First-principles data

Mn6Ge (C2/m)
functional: r2SCAN
V/N: 14.1 Å^3/atom

Na2HfTeO6 (P21/c)
functional: r2SCAN
V/N: 11.8 Å^3/atom

Mg2TaN3 (C2/c)
functional: r2SCAN
V/N: 10.3 Å^3/atom

KBeVO4 (I-4)
functional: r2SCAN
V/N: 15.0 Å^3/atom